Calculated properties

Within GGA-PBEsol, Mn3CoFe6Ni6 (space group I4mm) (+3% uniaxial strain along [001]) is found to have a mean transverse strain of -0.806 %.
TiCr2AlC2 (space group P63/mmc) (+1% uniaxial strain along [0001]) was studied in GGA-PBEsol, where its mean transverse strain equals -0.299 %.
B11 TiAu (+0.8% uniaxial strain along [001]) was studied in r²SCAN, where its mean transverse strain equals -0.314 %.
Cd4SSe2Te (space group P-4m2) (-1% uniaxial strain along [001]) was studied in HSE, where its mean transverse strain equals 0.389 %.
Within r²SCAN, hexagonal vanadium disilicide (+1% uniaxial strain along [0001]) is found to have a mean transverse strain of -0.164 %.
Pb5SnSe6 (space group P-3m1) (+2% uniaxial strain along [0001]) was studied in HSE, where its mean transverse strain equals -0.653 %.
Cd4HgZnTe6 (space group P3m1) (+3% uniaxial strain along [0001]) was studied in HSE, where its mean transverse strain equals -0.785 %.
Within HSE, Ga5As2Sb3 (space group I-4m2) (+1.6% uniaxial strain along [110]) is found to have a mean transverse strain of -0.436 %.
Within r²SCAN, Pb7Se3Te4 (space group R-3m) (+0.8% uniaxial strain along [0001]) is found to have a mean transverse strain of -0.269 %.
Zr4CrN5 (space group R-3m) (+1.2% uniaxial strain along [0001]) was studied in GGA-PBEsol, where its mean transverse strain equals -0.325 %.
CV2 (space group P-3m1) (-1.2% uniaxial strain along [0001]) was studied in r²SCAN, where its mean transverse strain equals 0.214 %.
Within GGA-PBEsol, Ta3Nb2CrC6 (space group P3m1) (-1.5% uniaxial strain along [1-100]) is found to have a mean transverse strain of 0.394 %.
GdHgGa (space group P63/mmc) (-1% uniaxial strain along [1-100]) was studied in GGA-PBEsol, where its mean transverse strain equals 0.352 %.
Within r²SCAN, CrV2WN4 (space group P-6m2) (+1.5% uniaxial strain along [0001]) is found to have a mean transverse strain of -0.299 %.
Within r²SCAN, Ti2AlN (space group P63/mmc) (-1.6% uniaxial strain along [0001]) is found to have a mean transverse strain of 0.372 %.
Within r²SCAN, Tl4SnSe8 (space group R3m) (-2.25% uniaxial strain along [0001]) is found to have a mean transverse strain of 0.692 %.